Computed values

| crystal | space group | system | method | remark | resonant frequency of phonon–defect scattering [THz] |
|---|---|---|---|---|---|
| 4H-SiC | P63mc | H on C's site, 4H polytype, quasi-cubic (k) C site, charge +1, H relaxed off the site | HSE06 (partly with r2SCAN force constants) + T-matrix | not checked against measurements; the defect's scattering is probably a little low; a weak resonance can come from the cell's size; from a small supercell, whose images affect the defect strongly; rough, as an atom is too loosely held to be harmonic | 3.5 |